Calculated properties

Compound  Method  Minimum bond length from adsorbed-species aluminum to surface titanium [Å]  Shortest adsorbate-surface Al-Al bond length [Å]  Minimum bond length from adsorbed-species bromine to surface aluminum [Å]  r_max(Al–Br), adsorbate-internal bonds [Å]  Adsorbate Al–C bond length [Å]  d_C–C of the adsorbed species [Å]
Al(CH3CH(CH2)CH3)Br2 bound to the Al termination of γ-TiAl(110)  rev-vdW-DF2  2.80  2.92  2.48  2.66  2.00  1.53